Simulation summary

A Zr atom (bonded to 3 N and 5 C) of intact adsorbed ZrCp(NMe2)3 on amorphous Al2O3 with 7.2 OH groups/nm² (surface coverage 0.45 nm⁻²) was studied in PBEsol ΔSCF on r²SCAN+rVV10 geometries (remark: its lab check passed, but had no case like this; one small patch, and a learned potential made the glass; the surface is metastable, as it has a lower form; its calibration, in a metal, may not carry over; at best metastable, as a reacted form is lower; a bond of the surface opens; less sure for a transition metal in a compound), where its Zr 3d5/2 core ionization energy (relative to the vacuum level of the surface with no adsorbate, calibrated using one experimental peak) equals 186.07 eV. Within r²SCAN ΔSCF on r²SCAN+rVV10 geometries, a Zr atom (in C9H17N2Zr; bonded to 2 N and 5 C, and to Si of the surface) of the adsorbed product of the step Si-H* + ZrCp(NMe2)3 → Si-Zr(C5H5)(NMe2)2* + HNMe2 on hydrogen-passivated Si0.5Ge0.5(100)-2×1 surface (one H on each dimer atom) (surface coverage 0.82 nm⁻²) (remark: its lab check passed, but had no case like this; one random arrangement of the alloy; its calibration, in a metal, may not carry over; the product may have lower forms; less sure for a transition metal in a compound) is found to have a Zr 3d5/2 core ionization energy (relative to the vacuum level of the surface with no adsorbate, calibrated using one experimental peak) of 185.16 eV. Within PBEsol ΔSCF on r²SCAN+rVV10 geometries, a Zr atom (in C9H17N2Zr; bonded to 2 N and 5 C, and to 3 O of the surface) of the adsorbed product of the step O-H* + ZrCp(NMe2)3 → O-Zr(C5H5)(NMe2)2* + HNMe2 on hydroxylated monoclinic ZrO2(001) surface (7.5 bridging OH/nm²) (surface coverage 0.93 nm⁻²) (remark: its lab check passed, but had no case like this; its calibration, in a metal, may not carry over; the product may have lower forms; less sure for a transition metal in a compound) is found to have a Zr 3d5/2 core ionization energy (relative to the vacuum level of the surface with no adsorbate, calibrated using one experimental peak) of 185.71 eV. Within r²SCAN ΔSCF on r²SCAN+rVV10 geometries, a Zr atom (in C4H12N2Zr; bonded to 2 N, and to 3 O of the surface) of the adsorbed product of the step O-H* + O-Zr(NMe2)3* → (O)2Zr(NMe2)2* + HNMe2 (earlier: Zr(NMe2)4 binds at O-H and loses NMe2 as HNMe2) on amorphous InGaZnO4 with 6.9 OH per nm² (coverage 0.86 per nm²) (remark: its lab check passed, but had no case like this; one small patch, and a learned potential made the glass; the surface is metastable, as it has a lower form; its calibration, in a metal, may not carry over; the product may have lower forms; less sure for a transition metal in a compound) is found to have a Zr 3d5/2 core ionization energy (relative to the vacuum level of the surface with no adsorbate, calibrated using one experimental peak) of 185.33 eV. A Zr atom (in C9H17N2Zr; bonded to 2 N and 5 C, and to 2 N of the surface) of the adsorbed product of the step N-H* + ZrCp(NMe2)3 → N-Zr(C5H5)(NMe2)2* + HNMe2 on AlN(10-10), with one NH2 on each top Al and one H on each top N (coverage 1.08 per nm²) was studied in r²SCAN ΔSCF on r²SCAN+rVV10 geometries (remark: its lab check passed, but had no case like this; its calibration, in a metal, may not carry over; the product may have lower forms; less sure for a transition metal in a compound), where its Zr 3d5/2 core ionization energy (relative to the vacuum level of the surface with no adsorbate, calibrated using one experimental peak) equals 184.40 eV. A Zr atom (in Cl3Zr; bonded to 3 Cl, and to 3 O of the surface) of the adsorbed product of the step O-H* + ZrCl4 → O-ZrCl3* + HCl on hydroxylated wurtzite ZnO(10-10) bearing terminal OH, bridging OH and H2O at 3.0, 3.0 and 3.0 per nm² respectively (surface coverage 0.75 nm⁻²) was studied in r²SCAN ΔSCF on r²SCAN+rVV10 geometries (remark: its lab check passed, but had no case like this; its calibration, in a metal, may not carry over; the product may have lower forms; less sure, as electrons probably drifted into a level that the hole pulls down; less sure for a transition metal in a compound), where its Zr 3d5/2 core ionization energy (relative to the vacuum level of the surface with no adsorbate, calibrated using one experimental peak) equals 186.88 eV. A Zr atom (bonded to 4 Cl, and to N of the surface) of intact adsorbed ZrCl4 on amorphous Si3N4 surface bearing 4.3 F nm⁻² and 4.3 NH nm⁻² (surface coverage 0.86 nm⁻²) was studied in HSE06 ΔSCF on r²SCAN+rVV10 geometries (remark: its lab check passed, but had no case like this; one small patch, and a learned potential made the glass; the surface is metastable, as it has a lower form; its calibration, in a metal, may not carry over; less sure for a transition metal in a compound), where its Zr 3d5/2 core ionization energy (relative to the vacuum level of the surface with no adsorbate, calibrated using one experimental peak) equals 187.45 eV.